Computed values

According to PET-MAD-S 1.6 (machine-learned potential), C$_6$H$_{12}$Te$_2$ [P$\bar{1}$] (remark: doubtful: it includes the strain energy of another functional's geometry) has a ΔE$_f$ of -0.01 eV/atom.

According to HSE06+D3, elemental sulfur [C2/c] (at a pressure of 8 GPa) has a computed direct band gap of 2.894 eV.